r2SCAN run on AlBa3O5 [I4/mcm] finished: crystallographic density D_x = 5.65 g/cc, energy relative to competing phases = 55 meV/atom, cohesive energy per atom = 5.50 eV/atom, electronic DOS g(E_F) = 0.51 per eV per atom